Computed values

Crystal & Space group & Functional & K_0 [GPa] \\
\hline
ScSi₂TaO₈ & I4̄m2 & PET-OMAD-S (machine-learned potential) & 222 \\
Ti₆ZnGa & Pm3̄ & DFT-PBEsol & 125 \\